First-principles data

compound  system  functional  remark  log10 of the reaction rate per free site (s⁻¹) from the gas phase at 1 Torr and 100 °C  log10 of the reaction rate per free site (s⁻¹) from the gas phase at 1 Torr and 200 °C  log10 of the reaction rate per free site (s⁻¹) from the gas phase at 1 Torr and 300 °C  log10 of the reaction rate per free site (s⁻¹) from the gas phase at 1 Torr and 400 °C  log10 of the rate constant (s⁻¹) for reaction from the adsorbed state at 100 °C  log10 of the rate constant (s⁻¹) for reaction from the adsorbed state at 200 °C
α-cristobalite SiO$_{2}$(101) with a single-silanol density of 4.9 nm⁻²  reaction O-AlMe(OiPr)* + N2H4 → O-Al(OiPr)(NHNH2)* + CH4 (co-reactant's ligand exchange; following O-H* + AlMe2(OiPr) → O-AlMe(OiPr)* + CH4; the grafted Al is bonded to one O and one OH of the surface), 1.63 nm² cell  transition-state theory on HSE06-D3(BJ)//r2SCAN+rVV10 with a CCSD(T) cluster correction  r2SCAN+rVV10 missed its lab check on barriers  -8.7  -6.6  -5.2  -4.2  -8.6  -4.1